Simulation summary

1. LaAuBi [P63/mmc]: HSEsol calculated E_LUMO − E_HOMO 0.000 eV
2. (001)-oriented IrSbAs surface [P21/c], film thickness 14.7 Å: PET-MAD-S 1.6+D3(BJ) (machine-learned potential) specific surface energy 1.52 J m-2